First-principles data

[CCSD(T)//ωB97X-D3(BJ)] the gas-phase ion-pair formation e⁻ + Ni(CO)2(NCMe) → Ni(CO)(NCMe)⁻ (rearranged) + CO⁺ + e⁻, NCMe: acetonitrile (remark: not checked against measurements; some of this molecule's thresholds have a large triples correction; spin-contaminated): thermochemical onset at 0 K = 14.90 eV
[B2GP-PLYP-D3(BJ)//ωB97X-D3(BJ)] gas-phase dissociative electron attachment e⁻ + GeH3(hmds) → GeH2(hmds) + H⁻, hmds: bis(trimethylsilyl)amido (remark: not checked against measurements): thermochemical onset at 0 K = 2.89 eV
[B2GP-PLYP-D3(BJ)//ωB97X-D3(BJ)] gas-phase ion-pair formation e⁻ + WO(NMe2)2 → WO(NMe2)⁻ + NMe2⁺ (rearranged) + e⁻ (remark: not checked against measurements; a ground state's spin is unsure): thermochemical onset at 0 K = 9.05 eV
[B2GP-PLYP-D3(BJ)//ωB97X-D3(BJ)] the gas-phase dissociative electron attachment e⁻ + La(NMe2)2(OH) → La(NMe2)(OH) + NMe2⁻ (remark: not checked against measurements): thermochemical onset at 0 K = 2.92 eV